The (101) face of Al3Ti (No. 139) (outer planes as cut: Al/Ti/Al/Al at depths of 0.0/0.9/1.8/2.6 Å, axes: 3.8 × 3.8 × 8.6 Å) was studied in rev-vdW-DF2 (remark: not checked against measurements), where its E_vac − E_F equals 4.51 eV.